compound & symmetry & system & method & remark & result \\
\hline
VReFe4 & No. 216 & (001) plane strained biaxially by -1% & DFT-PBEsol & - & density of electronic states g(E) within roughly 0.2 eV on either side of the Fermi level 1.316 states/eV per atom; degree of spin polarisation around EF 23.92 %; maximum local spin moment 0.965 μB; MAE (positive for easy axis) 0.010 meV per atom; Ku 0.139 MJ/m³; orbital moment of the most magnetic element 0.030 μB \\
GaB3N2P2 & - & sheet, -1% uniaxial strain in its plane, at right angles to a shortest lattice vector & DFT-HSE06 & doubtful & CBM depth below vacuum 3.23 eV \\
Hg5STe4 & No. 44 & (010) plane strained biaxially by +2% & DFT-PBEsol & - & E_strained − E_unstrained 5.623 meV per atom; average of the two in-plane principal stresses (tension taken as positive) 1.359 GPa \\
ZnMoO3 & No. 161 & - & optB86b-vdW+U & - & density of electronic states g(E) within roughly 0.2 eV on either side of the Fermi level 0.515 states/eV per atom \\